Computed values

- SrInBi (P3m1): PET-OMat-S (machine-learned potential) ΔH_f -0.49 eV/atom
- HfTiSe2Te2 (P3m1): r²SCAN+SOC (remark: doubtful: it includes the strain energy of another functional's geometry) ΔH_f -1.15 eV/atom
- Cs3NaS (Pm-3m): PET-MAD-S 1.6 (machine-learned potential) ΔH_f -0.66 eV/atom
- Ru4CuPtAl6 (C2/m): DFT-PBEsol ΔH_f -0.75 eV/atom
- Al4N3As (Pmm2): DFT-HSE06 ΔH_f -0.99 eV/atom
- MnFe7 (Fm-3m): TM ΔH_f 0.22 eV/atom
- FePt2Cu (P4/mmm): SOGGA ΔH_f -0.19 eV/atom
- La2Rh2AlSi (P4mm): DFT-PBEsol ΔH_f -0.86 eV/atom
- CuIn2SnBi (P3m1): DFT-PBEsol ΔH_f 0.08 eV/atom
- Ba2CaMgZn2Se6 (C2/m): rev-vdW-DF2 (remark: doubtful: it includes the strain energy of another functional's geometry) ΔH_f -1.50 eV/atom
- Pd2Cu2Zn (I4/mmm): optB88-vdW ΔH_f -0.29 eV/atom
- BaNi2Ge2O7 (I4/mmm): MS0 (remark: not the ground state; doubtful: it includes the strain energy of another functional's geometry) ΔH_f -1.79 eV/atom
- Sr2GaSn (Amm2): MS-PBEl (remark: doubtful: it includes the strain energy of another functional's geometry) ΔH_f -0.58 eV/atom
- In4AlSb5 (R3m): DFT-HSE06 ΔH_f -0.23 eV/atom
- Zn5S2SeTe2 (Cm): DFT-r2SCAN ΔH_f -0.75 eV/atom
- BaTaP2 (R-3m): DFT-r2SCAN ΔH_f -0.92 eV/atom
- Ta6RuCo (Pm-3): DFT-r2SCAN ΔH_f -0.16 eV/atom
- Ta2PtTi3 (R-3m): DFT-HSE06 ΔH_f -0.41 eV/atom
- HfTiMnCo (P4mm): OFR2 ΔH_f -0.35 eV/atom
- SrMgGa2 (Fm-3m): DFT (LDA) ΔH_f -0.30 eV/atom
- Ni2CuGa3 (P-3m1): PET-OMat-S (machine-learned potential) ΔH_f -0.24 eV/atom
- VPd2Cu (P4/mmm): LAK (remark: doubtful: it includes the strain energy of another functional's geometry) ΔH_f -0.08 eV/atom
- CuNiGe4 (R-3m): DFT-r2SCAN ΔH_f 0.05 eV/atom
- Fe2RuCo3Ga6 (C2/m): SevenNet-l3i5 (machine-learned potential) ΔH_f -0.23 eV/atom